Calculated properties

Compound & Space group & Case & Functional & Result \\
\hline
LiAuCl$_{2}$ & R-3m & - & r2SCAN+D4 & formation energy -1.20 eV per atom \\
Cu$_{2}$CdO$_{2}$ & I-42d & - & HSE06 & theoretical least direct gap 1.64 eV \\
Ba$_{3}$CoFeO$_{7}$ & I4mm & - & r2SCAN & theoretical band gap 0.00 eV \\
Sc$_{2}$NiAl & Fm-3m & - & r2SCAN & density 4.11 g/cm³; energy above competing phases 98 meV/atom; cohesive energy 4.49 eV/atom; states at Fermi level 0.54 per eV per atom \\
IrBi4TeI & C2/m & - & HSE06 & theoretical least direct gap 0.40 eV \\
Gd$_{2}$BeSi$_{2}$ & P4/mbm & - & r2SCAN & volume 19.9 Å³ per atom \\
Ra$_{2}$HgWO$_{6}$ & R-3 & - & r2SCANh & volume 15.5 Å³ per atom \\
SrNdNiO$_{4}$ & I4mm & - & PBE & density 6.54 g/cm³; energy above competing phases -1 meV/atom; states at Fermi level 0.18 per eV per atom \\
ZrMn$_{6}$Sn$_{4}$As$_{2}$ & P6/mmm & - & r2SCAN & formation energy -0.22 eV per atom \\
KTaBr$_{6}$ & F-43m & - & r2SCAN+rVV10 & density 4.20 g/cm³; cohesive energy 3.55 eV/atom \\
LiMgHf$_{3}$F$_{15}$ & Pm & no spin & r2SCAN & formation energy -3.82 eV per atom \\
Lu$_{2}$MgZrO$_{6}$ & P2$_{1}$/c & - & HSE06 & theoretical band gap 6.46 eV \\
Ga4SiS4 & I-4 & - & HSE06 & theoretical least direct gap 3.08 eV \\
K2NaVO4 & P21/m & - & r2SCAN & volume 16.1 Å³ per atom \\
Y$_{2}$Be$_{2}$O$_{5}$ & Pc & - & r2SCAN & magnetic moment 0.00 μB per atom \\
MgCrO3 & P-1 & - & r2SCAN+U & volume 9.8 Å³ per atom \\
CsFe$_{2}$P$_{5}$O$_{16}$ & Pc & - & r2SCAN+U & formation energy -2.36 eV per atom \\
UHfTc$_{2}$ & Fm-3m & - & PBE & magnetic moment 0.34 μB per atom \\
Rb$_{2}$NaCuCl$_{6}$ & Fm-3m & - & HSE06 & formation energy -1.38 eV per atom \\
La$_{2}$AuTl & P4/mmm & - & r2SCAN & energy above competing phases 35 meV/atom; states at Fermi level 0.95 per eV per atom \\
NbVO$_{3}$(OH) & Cc & - & r2SCAN+U & volume 10.3 Å³ per atom \\
CrRuSbO$_{6}$ & P4$_{2}$nm & - & r2SCAN & density 6.39 g/cm³; energy above competing phases 2 meV/atom; cohesive energy 4.96 eV/atom \\
MgSbSe$_{2}$Br & C2/m & - & rev-vdW-DF2 & density 4.89 g/cm³; energy above competing phases 2 meV/atom \\
Cs$_{4}$NiPdO$_{4}$ & C2/m & - & r2SCAN+rVV10 & shear modulus 28 GPa; Young's modulus 74 GPa \\